{"compound": "LiCu₂Si", "space_group": "Fm3̄m", "method": "DFT (r2SCAN)", "Fermi velocity (RMS average) [10⁵ m/s]": 11.10, "plasma frequency for light polarized along a [eV]": 7.78, "ωp,b [eV]": 7.78, "plasma frequency for light polarized along c [eV]": 7.78}
{"compound": "Ta₄Ru", "space_group": "R3̄m", "method": "DFT (r2SCAN)", "Fermi velocity (RMS average) [10⁵ m/s]": 5.81, "plasma frequency for light polarized along a [eV]": 5.44, "ωp,b [eV]": 5.44, "plasma frequency for light polarized along c [eV]": 4.67}
{"compound": "Ti₃WC₄", "space_group": "R3̄m", "method": "DFT (r2SCAN)", "Fermi velocity (RMS average) [10⁵ m/s]": 5.76, "plasma frequency for light polarized along a [eV]": 4.36, "ωp,b [eV]": 4.36, "plasma frequency for light polarized along c [eV]": 4.39}
{"compound": "Ba₂TaO₄", "space_group": "I4/mmm", "method": "DFT (r2SCAN)", "Fermi velocity (RMS average) [10⁵ m/s]": 4.89, "plasma frequency for light polarized along a [eV]": 3.72, "ωp,b [eV]": 3.72, "plasma frequency for light polarized along c [eV]": 2.38}
{"compound": "MnP-type NiSi", "space_group": "Pnma", "method": "DFT (r2SCAN)", "Fermi velocity (RMS average) [10⁵ m/s]": 7.44, "plasma frequency for light polarized along a [eV]": 5.71, "ωp,b [eV]": 5.49, "plasma frequency for light polarized along c [eV]": 5.06}
{"compound": "MgTi₃N₄", "space_group": "Cmmm", "method": "DFT (r2SCAN)", "Fermi velocity (RMS average) [10⁵ m/s]": 5.52, "plasma frequency for light polarized along a [eV]": 5.12, "ωp,b [eV]": 4.98, "plasma frequency for light polarized along c [eV]": 5.07}
{"compound": "YRuCu", "space_group": "Pnma", "method": "DFT (r2SCAN)", "Fermi velocity (RMS average) [10⁵ m/s]": 2.21, "plasma frequency for light polarized along a [eV]": 1.27, "ωp,b [eV]": 2.00, "plasma frequency for light polarized along c [eV]": 1.54}
{"compound": "CsCl-type RuAl", "method": "DFT (r2SCAN)", "Fermi velocity (RMS average) [10⁵ m/s]": 6.50, "plasma frequency for light polarized along a [eV]": 8.03, "ωp,b [eV]": 8.03, "plasma frequency for light polarized along c [eV]": 8.03}
{"compound": "ScTi2N2", "space_group": "Immm", "method": "DFT (r2SCAN)", "Fermi velocity (RMS average) [10⁵ m/s]": 3.76, "plasma frequency for light polarized along a [eV]": 4.27, "ωp,b [eV]": 3.83, "plasma frequency for light polarized along c [eV]": 3.77}
{"compound": "SrSb3O7", "space_group": "Pnma", "method": "DFT (r2SCAN)", "Fermi velocity (RMS average) [10⁵ m/s]": 1.19, "plasma frequency for light polarized along a [eV]": 0.51, "ωp,b [eV]": 0.28, "plasma frequency for light polarized along c [eV]": 0.37}
{"compound": "Ti₃In₂", "space_group": "R3̄m", "method": "DFT (r2SCAN)", "Fermi velocity (RMS average) [10⁵ m/s]": 2.32, "plasma frequency for light polarized along a [eV]": 1.85, "ωp,b [eV]": 1.85, "plasma frequency for light polarized along c [eV]": 1.95}
{"compound": "V₃Te", "space_group": "Pm3̄n", "method": "DFT (r2SCAN)", "Fermi velocity (RMS average) [10⁵ m/s]": 3.63, "plasma frequency for light polarized along a [eV]": 3.80, "ωp,b [eV]": 3.80, "plasma frequency for light polarized along c [eV]": 3.80}
{"compound": "CaNiGa4", "space_group": "Cmcm", "method": "DFT (r2SCAN)", "Fermi velocity (RMS average) [10⁵ m/s]": 7.96, "plasma frequency for light polarized along a [eV]": 6.45, "ωp,b [eV]": 4.11, "plasma frequency for light polarized along c [eV]": 5.47}
{"compound": "CaGe₂", "space_group": "P3̄m1", "method": "DFT (r2SCAN)", "Fermi velocity (RMS average) [10⁵ m/s]": 4.75, "plasma frequency for light polarized along a [eV]": 1.94, "ωp,b [eV]": 1.94, "plasma frequency for light polarized along c [eV]": 1.33}
{"compound": "TiV3", "space_group": "P4/nmm", "method": "DFT (r2SCAN)", "Fermi velocity (RMS average) [10⁵ m/s]": 2.39, "plasma frequency for light polarized along a [eV]": 3.98, "ωp,b [eV]": 3.98, "plasma frequency for light polarized along c [eV]": 2.34}
{"compound": "ZrNiSi", "space_group": "Pnma", "method": "DFT (r2SCAN)", "Fermi velocity (RMS average) [10⁵ m/s]": 2.44, "plasma frequency for light polarized along a [eV]": 1.03, "ωp,b [eV]": 1.31, "plasma frequency for light polarized along c [eV]": 1.22}
{"compound": "Sc2OsZn", "space_group": "Fm-3m", "method": "DFT (r2SCAN)", "Fermi velocity (RMS average) [10⁵ m/s]": 5.46, "plasma frequency for light polarized along a [eV]": 4.55, "ωp,b [eV]": 4.55, "plasma frequency for light polarized along c [eV]": 4.55}
{"compound": "La₂Ni₂In", "space_group": "P4/mbm", "method": "DFT (r2SCAN)", "Fermi velocity (RMS average) [10⁵ m/s]": 4.03}
{"compound": "YCo₂B₂C", "space_group": "I4/mmm", "method": "DFT (r2SCAN)", "Fermi velocity (RMS average) [10⁵ m/s]": 3.29, "plasma frequency for light polarized along a [eV]": 3.41, "ωp,b [eV]": 3.41, "plasma frequency for light polarized along c [eV]": 2.69}
{"compound": "half-Heusler MgAgSb", "method": "DFT (r2SCAN)", "Fermi velocity (RMS average) [10⁵ m/s]": 6.64, "plasma frequency for light polarized along a [eV]": 2.51, "ωp,b [eV]": 2.51, "plasma frequency for light polarized along c [eV]": 2.51}
{"compound": "Li2PdGe", "space_group": "F-43m", "method": "DFT (r2SCAN)", "Fermi velocity (RMS average) [10⁵ m/s]": 9.38, "plasma frequency for light polarized along a [eV]": 7.47, "ωp,b [eV]": 7.47, "plasma frequency for light polarized along c [eV]": 7.47}
{"compound": "ZrGe2", "space_group": "Cmcm", "method": "DFT (r2SCAN)", "Fermi velocity (RMS average) [10⁵ m/s]": 5.80, "plasma frequency for light polarized along a [eV]": 4.00, "ωp,b [eV]": 2.16, "plasma frequency for light polarized along c [eV]": 4.08}
{"compound": "Pd₃Se₄", "space_group": "Fd3̄m", "method": "DFT (r2SCAN)", "Fermi velocity (RMS average) [10⁵ m/s]": 3.77, "plasma frequency for light polarized along a [eV]": 2.86, "ωp,b [eV]": 2.86, "plasma frequency for light polarized along c [eV]": 2.86}
{"compound": "BaNb₇O₉", "space_group": "P4/mmm", "method": "DFT (r2SCAN)", "Fermi velocity (RMS average) [10⁵ m/s]": 4.53}